First-principles data

HSE06 gives rhenium adatom on a free-standing trigonal-prismatic (2H) MoS₂ monolayer (remark: the same atoms are lower as another defect; such sites, shapes and spins missed their lab check) a height of the Re atom above the sheet's outer atomic plane (charge +1) of 1.91 Å, a Bader charge of the Re atom (charge +1) of 0.71 e, a net spin moment (charge 0) of 1 μB, a distance from the Re atom to its nearest neighbour, S (charge 0) of 2.26 Å, a Bader charge of the Re atom (charge 0) of 0.60 e and a net spin moment (charge -1) of 0.0 μB.